{"formula": "Sc3Sb3Se2STe6", "case": "isolated sheet", "xc": "HSE", "remark": "doubtful: it includes the strain energy of another functional's geometry", "alloy formation energy referenced to the corresponding ScSbSeTe2 and ScSbSTe2 sheets [meV/atom]": 0.644}